formula & space group & system & functional & remark & result \\
\hline
BaSrAgSbO6 & I-4, no. 82 & - & TM & doubtful & harmonic average of the effective mass of holes over crystal directions 1.189 m₀ \\
Ba2AgSbO6 & I4/m, no. 87 & - & vdW-DF-cx & doubtful & harmonic average of the effective mass of holes over crystal directions 3.113 m₀ \\
Cs2Cu2Cd2SeS3 & Cm & - & r2SCAN & - & harmonic average of the effective mass of holes over crystal directions 1.431 m₀; polycrystalline shear modulus in the Voigt-Reuss-Hill approximation 9.08 GPa; isotropic Young's modulus in the Voigt–Reuss–Hill (VRH) scheme 23.96 GPa; Poisson's ratio νH in the Hill approximation 0.319; isotropic aggregate VP 2.699 km s⁻¹; polycrystalline transverse sound velocity 1.390 km s⁻¹ \\
In2AlTeSe2 & Cm, no. 8 & - & rev-vdW-DF2 & - & harmonic average of the effective mass of holes over crystal directions 0.173 m₀ \\
ordered BaTe0.25Se0.75 & Im-3m, no. 229 & - & r2SCAN & - & harmonic average of the effective mass of holes over crystal directions 0.345 m₀ \\
ordered PbIn1.5Ga0.5O4 & R-3m, no. 166 & - & PBEsol & - & harmonic average of the effective mass of holes over crystal directions 1.033 m₀; enthalpy of mixing ΔH_mix from the Fd-3m end members PbIn2O4 and PbGa2O4 -11.20 meV per atom \\
GdSI & Pmmn & - & rVV10 & doubtful & harmonic average of the effective mass of holes over crystal directions 0.884 m₀ \\
Zr4Rh4SbAs3 & P-43m & - & GAM & - & harmonic average of the effective mass of holes over crystal directions 0.389 m₀; polycrystalline shear modulus in the Voigt-Reuss-Hill approximation 54.94 GPa; isotropic Young's modulus in the Voigt–Reuss–Hill (VRH) scheme 144.1 GPa; highest Γ-point phonon frequency of the simulation cell 225.9 cm^-1; enthalpy of mixing ΔH_mix from the F-43m end members ZrRhSb and ZrRhAs 14.71 meV per atom; Poisson's ratio νH in the Hill approximation 0.311 \\
InS & R-3m, no. 166 & - & r2SCAN+D3(BJ) & - & harmonic average of the effective mass of holes over crystal directions 0.337 m₀ \\
Sr2SnP2 & Cmc2_1, no. 36 & - & r2SCAN & - & harmonic average of the effective mass of holes over crystal directions 0.373 m₀ \\
ordered GaSe0.5S0.5 & P2/m, no. 10 & 2D slab, 1-layer-thick film & LDA & doubtful & harmonic average of the effective mass of holes over crystal directions 3.395 m₀ \\
Ba4Ca3MgGe4 & Pm, no. 6 & - & r2SCAN & - & harmonic average of the effective mass of holes over crystal directions 1.528 m₀; enthalpy of mixing ΔH_mix from the Pnma end members BaCaGe and BaMgGe 6.883 meV per atom \\
ordered Hg0.5Zn0.5S0.75Se0.25 & Cm, no. 8 & - & SOGGA11 & - & harmonic average of the effective mass of holes over crystal directions 0.365 m₀ \\
K2CdSbH & P2_1/m, no. 11 & - & rMS-RPBEl & doubtful & harmonic average of the effective mass of holes over crystal directions 0.403 m₀ \\
Cs2Rb2K4PdPt3Te8 & P1, no. 1 & - & HSE06 & - & harmonic average of the effective mass of holes over crystal directions 0.567 m₀; enthalpy of mixing ΔH_mix from the C2 end members CsRbK2Pt2Te4 and CsRbK2Pd2Te4 0.881 meV per atom \\
Ga2Ti2O7 & P2_1/c, no. 14 & - & PBEsol & - & harmonic average of the effective mass of holes over crystal directions 1.552 m₀; polycrystalline shear modulus in the Voigt-Reuss-Hill approximation 23.65 GPa; isotropic Young's modulus in the Voigt–Reuss–Hill (VRH) scheme 64.42 GPa; Poisson's ratio νH in the Hill approximation 0.362; isotropic aggregate VP 5.094 km s⁻¹ \\
MoReS4 & Pm, no. 6 & 2D slab, 2-layer-thick film & rev-vdW-DF2 & doubtful: the gap is so narrow that the bands may be inverted & harmonic average of the effective mass of holes over crystal directions 0.834 m₀ \\
Hg2SO4 & P2/c, no. 13 & - & PBEsol & - & harmonic average of the effective mass of holes over crystal directions 0.495 m₀ \\
Ag2CdO4 & I4_1/a, no. 88 & - & PBEsol & doubtful & harmonic average of the effective mass of holes over crystal directions 1.862 m₀ \\
BeZnCuGaS4 & I-4, no. 82 & - & LDA & - & harmonic average of the effective mass of holes over crystal directions 0.509 m₀ \\
SrMgO2 & P3_121, no. 152 & - & PBEsol & - & harmonic average of the effective mass of holes over crystal directions 3.228 m₀; polycrystalline shear modulus in the Voigt-Reuss-Hill approximation 38.94 GPa; isotropic Young's modulus in the Voigt–Reuss–Hill (VRH) scheme 102.4 GPa; C11 154.0 GPa; C12 78.91 GPa; C13 56.62 GPa \\
CaO4Cl2 & Ccce, no. 68 & 2D slab, 2-layer-thick film & rVV10 & - & harmonic average of the effective mass of holes over crystal directions 4.568 m₀ \\
Sr3As2 & P-3m1, no. 164 & - & PBEsol & - & harmonic average of the effective mass of holes over crystal directions 0.256 m₀; polycrystalline shear modulus in the Voigt-Reuss-Hill approximation 17.62 GPa; isotropic Young's modulus in the Voigt–Reuss–Hill (VRH) scheme 45.51 GPa; C11 68.02 GPa; C12 31.06 GPa \\
Y3In3Se2S4 & P1, no. 1 & - & r2SCAN & doubtful: this method may have relaxed the cell to another structure than the given one & harmonic average of the effective mass of holes over crystal directions 0.620 m₀; polycrystalline shear modulus in the Voigt-Reuss-Hill approximation 12.38 GPa; isotropic Young's modulus in the Voigt–Reuss–Hill (VRH) scheme 30.62 GPa; enthalpy of mixing ΔH_mix from the R3m end members YInSe2 and YInS2 -5.216 meV per atom \\
Al2PSb & Fdd2 & - & HSE06 & - & harmonic average of the effective mass of holes over crystal directions 0.331 m₀ \\
CsRbPdSe2 & Imm2, no. 44 & - & PBEsol & - & harmonic average of the effective mass of holes over crystal directions 1.028 m₀; polycrystalline shear modulus in the Voigt-Reuss-Hill approximation 12.22 GPa; isotropic Young's modulus in the Voigt–Reuss–Hill (VRH) scheme 32.17 GPa; Poisson's ratio νH in the Hill approximation 0.316; isotropic aggregate VP 2.917 km s⁻¹ \\
ordered WS1.5Te0.5 & C2/m, no. 12 & 2D slab, 2-layer-thick film & BEEF-vdW & - & harmonic average of the effective mass of holes over crystal directions 0.765 m₀ \\
GaSF & P3m1, no. 156 & - & rVV10 & - & harmonic average of the effective mass of holes over crystal directions 1.751 m₀ \\
Sr2P2O7 & C2/m, no. 12 & - & PBEsol & - & harmonic average of the effective mass of holes over crystal directions 2.675 m₀; polycrystalline shear modulus in the Voigt-Reuss-Hill approximation 25.50 GPa; isotropic Young's modulus in the Voigt–Reuss–Hill (VRH) scheme 69.29 GPa; Poisson's ratio νH in the Hill approximation 0.359; isotropic aggregate VP 5.674 km s⁻¹; polycrystalline transverse sound velocity 2.664 km s⁻¹ \\
SnZrBr6 & C2/m, no. 12 & - & LDA & doubtful & harmonic average of the effective mass of holes over crystal directions 0.407 m₀ \\
HfSn2S4Se2 & C2/m & sheet, 3 layers & r2SCAN+rVV10 & - & harmonic average of the effective mass of holes over crystal directions 0.256 m₀ \\
ordered Al0.75In1.25O3 & Imm2, no. 44 & - & r2SCAN+D3(BJ) & - & harmonic average of the effective mass of holes over crystal directions 2.132 m₀ \\